α-cristobalite SiO2(101) with 4.9 single silanols per nm², band of the O-H stretch of OH bonded to Si (one mode per cell) at the reacting site after the step Ru(chd)(CO)3 → Ru(chd)(CO)2* + CO (chd = 1,3-cyclohexadiene), 1.6 nm² cell by r²SCAN+rVV10 (remark: not checked against measurements; the product may have lower forms) -> infrared band strength per cell for out-of-plane polarisation 13 km/mol
InGaZnO4 (amorphous, surface OH: 6.9 nm⁻²), band of the wag of SiH2 bonded to N and O (mixed with the scissor of SiH2 bonded to N and O; one mode per cell) at the reacting site before the step O-SiH2(NEt2)* + H2O → O-SiH2(OH)* + HNEt2 (earlier: SiH2(NEt2)2 binds at O-H and loses NEt2 as HNEt2), A_cell = 1.2 nm² by PBEsol (remark: not checked against measurements; one small patch, and a learned potential made the glass) -> infrared band strength per cell for out-of-plane polarisation 0.0 km/mol
HfO2(-111) (monoclinic, hydroxylated, terminal OH 2.3/nm², bridging OH 2.3/nm²), band of the C-H stretch of CH3 bonded to C (mixed with the C-H stretch of CH2 bonded to C and Ga; one mode per cell) at the reacting site after the step O-H* + GaEt3 → O-GaEt2* + C2H6, A_cell = 1.3 nm² by PBEsol (remark: not checked against measurements; the product may have lower forms; rough, from few k-points) -> in-plane infrared intensity Ix + Iy per cell 6.6 km/mol
Si(110) with adsorbed H covering the rest of the surface, band of the Si-C stretch of CH3 bonded to Si (mixed with the wag of SiH2 bonded to C and Ge; one mode per cell) at the reacting site after the step SiH3CH3(g) → SiH2CH3* + H* (at two bonded surface atoms (bare Ge and bare Ge)), A_cell = 1.3 nm² by PBEsol (remark: not checked against measurements; the product may have lower forms; rough, from few k-points) -> in-plane infrared intensity Ix + Iy per cell 5.6 km/mol
NH2/NH-terminated β-Si3N4(0001) (6.0 NH2 nm⁻², 6.0 NH nm⁻²), band of the antisymmetric C-H stretch of CH3 bonded to C (4 modes per cell) at the reacting site before the step N-Hf(NH2)(NEtMe)2* + NH3 → N-Hf(NH2)2(NEtMe)* + HNEtMe (earlier: Hf(NEtMe)4 binds at N-H and loses NEtMe as HNEtMe, then NH3 replaces the grafted group's NEtMe with NH2, releasing HNEtMe), A_cell = 1.5 nm² by PBEsol (remark: not checked against measurements) -> infrared band strength per cell for out-of-plane polarisation 21 km/mol
clean Ir(111) surface, band of the Ir-C stretch of CH3 bonded to Ir (one mode per cell) at the reacting site after the step GaMe3 → GaMe2* + Me*, A_cell = 1.0 nm² by r²SCAN+rVV10 (remark: not checked against measurements; the product may have lower forms) -> infrared band strength per cell for out-of-plane polarisation 0.0 km/mol
clean Ru(0001) surface, band of the rock of CH3 bonded to Al and Ru (the lower in wavenumber of 2 such; one mode per cell) at the reacting site after the step AlMe3 → AlMe2* + Me*, A_cell = 1.0 nm² by r²SCAN+rVV10 (remark: not checked against measurements; the product may have lower forms) -> infrared band strength per cell for out-of-plane polarisation 3.4 km/mol
hydroxylated α-Al2O3(0001), with 15.3 bridging OH per nm², band of the Al-O stretch of OH bonded to two Al (one mode per cell) at the reacting site before the step O-HfCl3* + H2O → O-HfCl2(OH)* + HCl (earlier: HfCl4 binds at O-H and loses Cl as HCl), 1.4 nm² cell by PBEsol (remark: not checked against measurements; less sure, as it couples to atoms that were held) -> infrared band strength per cell for out-of-plane polarisation 5.1 km/mol
Ge(100)-(2×1) with 0.5 ML OH and 0.5 ML H (one of each on every dimer, OH all on one side of the row), band of the torsion of OH bonded to Ge (one mode per cell) at the reacting site after the step O-H* + Hf(NMe2)4 → O-Hf(NMe2)3* + HNMe2, A_cell = 1.3 nm² by r²SCAN+rVV10 (remark: not checked against measurements; the product may have lower forms) -> infrared band strength per cell for out-of-plane polarisation 0.1 km/mol